Computed values

r²SCAN ΔSCF on r²SCAN+rVV10 geometries gives an F atom (in F4W; bonded to W, and to Zn of the surface) of the adsorbed product of the step WF5* → WF4* + F* (earlier: WF6 dissociates at its bond to F) on bare wurtzite ZnO(10-10) (coverage 0.75 per nm²) (remark: not checked against measurements; the product may have lower forms) an initial-state part of the F 1s shift (relative to F bonded to W in gaseous WF6) of -1.92 eV.
r²SCAN ΔSCF on r²SCAN+rVV10 geometries gives an F atom (bonded to Mo; F-Mo 1.80 Å; one of 2 alike) of intact adsorbed MoF6 on fluorinated m-HfO2(001) with 7.6 bridging F/nm² (coverage 0.95 per nm²) (remark: not checked against measurements; one of several forms of this termination; the surface is metastable, as it has a lower form; partly dissociated, with a bond stretched by over 18%; at best metastable, as a reacted form is lower) an initial-state part of the F 1s shift (relative to F bonded to Mo in gaseous MoF6) of 0.38 eV.